DFT results

[DFT-PBEsol] Ti2CoIr3 (R-3m): K_0 = 265 GPa